Simulation summary

PBEsol gives tetragonal SnS2 (#122) a calculated smallest valence-to-conduction band gap at the same k-point of 1.704 eV. Measurements on SnS2 (CdI2 type (C6), P-3m1) find a smallest direct gap of 2.88 eV (direct transition, optical absorption). r2SCAN predicts that hexagonal Mn3Ga (#187) (remark: doubtful) has a magnetic moment of 0.6 μB/atom. Measurements on Mn3Ga (tetragonal D0_22, I4/mmm) find a saturation moment per atom of 0.25 μB (approximate value). PBEsol predicts that the neutral point defect In_Ga (next to 3 As and 1 Sb) in triclinic In3Ga3As4Sb2 (#1) (24-atom supercell, referenced to the pure elements) has a formation energy E_f of 0.1 eV. r2SCAN predicts that the (10-11) facet of rhombohedral PtCu (#166) (9.2 Å thick layer) (remark: doubtful: it includes the strain energy of another functional's geometry) has a surface energy of 1.9 J/m2. PBE gives the (11-20) surface of CuPt-ordered InGaAs2 (R3m) (8.3 Å film) a calculated smallest valence-to-conduction band gap at the same k-point of 1.183 eV. In the lab, Ga0.5In0.5As (alloy, F-43m) shows a band gap of 0.72 eV (polycrystal, 300 K, direct, n = 5e16 to 2.5e18 cm-3, photoconductivity). PET-OMAD-S (machine-learned potential) gives monoclinic Ge2SnN4 (#6) a bulk modulus B of 102 GPa. PET-OMat-S (machine-learned potential) gives Zr substituting for Y in hcp Y (P63/mmc) (1 in 36) a ΔE_sub of 0.4 eV. r2SCAN gives trigonal Zn4Hg4S4Te3Se (#156) (remark: doubtful: it includes the strain energy of another functional's geometry) a formation enthalpy of -0.4 eV atom⁻¹.